Simulation summary

[vdW-DF-C09] HfZr2TiN2 [Amm2], (010) surface plane, 3.8 Å thick layer (remark: doubtful: it includes the strain energy of another functional's geometry): surface energy = 2.7 J/m²
[PET-MAD-S 1.6 (machine-learned potential)] stumpflite (PtSb), (11-20) surface plane, 6.3 Å thick layer: surface energy = 0.8 J/m²
[PBEsol] TiNiGe2 [Pmn2_1], (100) surface plane, 5.8 Å thick layer: surface energy = 1.3 J/m²
[PBEsol] HfSiO4 [I41/amd], (110) surface, 4.7 Å film: surface energy = 1.4 J/m²
[MACE-MPA-0 (machine-learned potential)] Mg3ZnO4 [P4/mmm], (110) surface, 4.2 Å film: surface energy = 0.7 J/m²
[EAM (force field)] C11b TaNi2, (110) surface plane, 4.5 Å thick layer: surface energy = 2.0 J/m²
[LDA] Hf2V2CN3 [C2/m], (010) surface plane, 6.1 Å thick layer (remark: doubtful: it includes the strain energy of another functional's geometry): surface energy = 3.1 J/m²
[LDA] B20 cobalt monogermanide, (001) surface plane, 7.0 Å thick layer (remark: doubtful: it includes the strain energy of another functional's geometry): surface energy = 1.7 J/m²
[PBE] Na4H3F [P4/mmm], (110) surface plane, 9.6 Å thick layer: surface energy = 0.2 J/m²
[rev-vdW-DF2] RuGe [Pm-3m], (110) surface plane, 12.7 Å thick layer (remark: doubtful: it includes the strain energy of another functional's geometry): surface energy = 1.3 J/m²
[PBEsol] Li2GeO3 [Cmc21], (110) surface, 4.8 Å film: surface energy = 0.9 J/m²
[revPBE] ZrMoTe8 [P422], (100) surface plane, 19.7 Å thick layer (remark: doubtful: it includes the strain energy of another functional's geometry): surface energy = 0.1 J/m²
[PBE] Ga2PSb [P3m1], (11-20) surface plane, 4.1 Å thick layer (remark: doubtful: it includes the strain energy of another functional's geometry): surface energy = 0.4 J/m²
[LAK] BiAsO4 (bismuth(III) arsenate) [I4_1/a], (001) surface plane, 8.7 Å thick layer (remark: doubtful: it includes the strain energy of another functional's geometry): surface energy = 0.7 J/m²
[PBEsol] rock salt hafnium monocarbide [Fm-3m], (001) surface plane, 9.3 Å thick layer: surface energy = 2.0 J/m² [lab value: HfC (phase not stated): mean surface energy 2.13 J/m² (1723 K, multiphase equilibrium)]
[r2SCAN] IrNiCuAl3 [P4mm], (110) surface plane, 6.3 Å thick layer (remark: doubtful: it includes the strain energy of another functional's geometry): surface energy = 1.7 J/m²
[MACE-MPA-0+D3(BJ) (machine-learned potential)] Al3PAsSb [Cm], (010) surface plane, 4.1 Å thick layer: surface energy = 0.8 J/m²
[PBE] hexagonal tantalum disilicide, (0001) surface plane, 10.9 Å thick layer (remark: doubtful: it includes the strain energy of another functional's geometry): surface energy = 2.4 J/m²
[PET-OMAD-S (machine-learned potential)] Pb2SeTe [R-3m], (11-20) surface, 8.8 Å film: surface energy = 0.3 J/m²
[LDA (VWN)] NaCl-type potassium hydride, (110) surface plane, 4.0 Å thick layer (remark: doubtful: it includes the strain energy of another functional's geometry): surface energy = 0.3 J/m²
[MEAM (force field)] PdNi2 [P-3m1], (11-20) surface plane, 5.2 Å thick layer: surface energy = 1.7 J/m²
[LDA] Co (cobalt) [Fd-3m], (001) surface plane, 7.6 Å thick layer (remark: doubtful: it includes the strain energy of another functional's geometry): surface energy = 2.9 J/m² [lab value: Co (Fm-3m): mean surface energy 2.282 J/m² (high temperature, near melting point)]
[r2SCAN] rock salt hafnium mononitride, (001) surface plane, 11.3 Å thick layer (remark: doubtful: it includes the strain energy of another functional's geometry): surface energy = 1.7 J/m²
[PET-OMat-S (machine-learned potential)] MgCdZn2S4 [P3m1], (11-20) surface, 3.9 Å film: surface energy = 0.3 J/m²